Calculations on MoCl5 adsorbed on a full inhibitor layer of benzenethiol (bound by PhSH → C6H5S* + ½ H2; 2.8 per nm²) on bare TiN(100) slab (1.78 nm² cell, gas at 10 Pa) with transition-state theory on optB88-vdW//r2SCAN+rVV10 (remark: not checked against measurements; with estimated vibrations) yield a log10 θ$_{mol}$,eq (fractional, non-reactive) at 400 °C of 0.0.
With transition-state theory on r2SCAN+rVV10, we obtain for RuO4 adsorbed on a full inhibitor layer of methanethiol (bound by MeSH → CH3S* + ½ H2; 6.3 per nm²) on bare Ru(0001) (1.57 nm² cell, gas at 10 Pa) (remark: not checked against measurements; the adsorbed precursor is ionized, so this holds only at about one per cell; with estimated vibrations) a log10 θ$_{mol}$,eq (fractional, non-reactive) at 250 °C of 0.0.